Computed values

AlTlNi$_2$ [P4/mmm, no. 123] by DFT (r2SCAN) => mean density of states in a window of roughly ±0.2 eV centred on E$_F$ 0.457 states/eV per atom, mean magnitude of the group velocity on the Fermi surface 6.762 10⁵ m/s
PtPdSi [P-62m], -1.5% biaxial strain in the (0001) plane, other dimensions held by DFT (PBE) => mean density of states in a window of roughly ±0.2 eV centred on E$_F$ 0.185 states/eV per atom, energy difference ΔE with respect to the unstrained lattice 9.864 meV/atom, mean in-plane stress σ$_∥$ (positive = tensile) -7.494 GPa
TiOsSb [P31m] by DFT (r2SCAN) => mean density of states in a window of roughly ±0.2 eV centred on E$_F$ 0.538 states/eV per atom
ordered ZnS$_{0.5}$Se$_{0.5}$ [P4/mmm, no. 123] by DFT (LDA) => mean density of states in a window of roughly ±0.2 eV centred on E$_F$ 0.243 states/eV per atom, polycrystalline shear modulus in the Voigt-Reuss-Hill approximation 46.79 GPa, Hill Young's modulus E$_H$ 121.1 GPa, elastic stiffness c11 157.4 GPa, elastic stiffness c12 69.90 GPa, elastic stiffness c13 67.93 GPa
SbCoS3 [P4mm] by rev-vdW-DF2 => mean density of states in a window of roughly ±0.2 eV centred on E$_F$ 0.743 states/eV per atom
PbAl$_2$GaMn$_2$ [P4mm, no. 99] by DFT (PBE) => mean density of states in a window of roughly ±0.2 eV centred on E$_F$ 0.423 states/eV per atom, spin polarisation in the vicinity of the Fermi level -15.19 %, max. atomic spin moment m$_s$ 2.185 μ_B
ReNbS$_2$Se$_2$ [P$\bar{6}$m2, no. 187] by rev-vdW-DF2 => mean density of states in a window of roughly ±0.2 eV centred on E$_F$ 0.744 states/eV per atom
V$_3$Se$_4$ [C2/m, no. 12] by DFT (PBEsol) => mean density of states in a window of roughly ±0.2 eV centred on E$_F$ 0.541 states/eV per atom, spin polarisation in the vicinity of the Fermi level 11.23 %, max. atomic spin moment m$_s$ 1.600 μ_B
HfAuGa [P-6m2] by DFT (PBE) => mean density of states in a window of roughly ±0.2 eV centred on E$_F$ 0.502 states/eV per atom
bcc Pt by DFT (PBEsol) => mean density of states in a window of roughly ±0.2 eV centred on E$_F$ 0.958 states/eV per atom, mean magnitude of the group velocity on the Fermi surface 6.823 10⁵ m/s, energy relative to fcc 115.0 meV/atom
MnTe [P6$_3$/mmc, no. 194] by DFT (PBEsol) (remark: not the ground state; doubtful) => mean density of states in a window of roughly ±0.2 eV centred on E$_F$ 1.153 states/eV per atom, mean magnitude of the group velocity on the Fermi surface 2.957 10⁵ m/s, spin polarisation in the vicinity of the Fermi level -46.39 %, max. atomic spin moment m$_s$ 3.148 μ_B [lab value: MnTe (NiAs type, P63/mmc): ordered moment 5 μB (for Mn)]
rutile MoO$_2$ [P4$_2$/mnm, no. 136] by DFT (PBEsol) => mean density of states in a window of roughly ±0.2 eV centred on E$_F$ 0.297 states/eV per atom
HgZn2Sn [F-43m], at 3 GPa by PBE+D3(BJ) (remark: doubtful) => mean density of states in a window of roughly ±0.2 eV centred on E$_F$ 0.356 states/eV per atom
WP [I4$_1$md, no. 109], at the lattice parameters of TaP by DFT (PBEsol) => mean density of states in a window of roughly ±0.2 eV centred on E$_F$ 0.594 states/eV per atom, mean magnitude of the group velocity on the Fermi surface 4.383 10⁵ m/s, polycrystalline shear modulus in the Voigt-Reuss-Hill approximation 101.4 GPa, Hill Young's modulus E$_H$ 256.4 GPa, elastic stiffness c11 318.9 GPa, elastic stiffness c12 130.2 GPa
CuNi$_2$Ru [Cmmm, no. 65], at the lattice parameters of CoNi$_2$Cu by DFT (PBEsol) => mean density of states in a window of roughly ±0.2 eV centred on E$_F$ 1.233 states/eV per atom, mean magnitude of the group velocity on the Fermi surface 2.652 10⁵ m/s, max. atomic spin moment m$_s$ 0.000 μ_B
rock-salt LaSb [Fm-3m], +1% biaxial strain in the (001) plane by DFT (PBEsol) (remark: doubtful) => mean density of states in a window of roughly ±0.2 eV centred on E$_F$ 0.147 states/eV per atom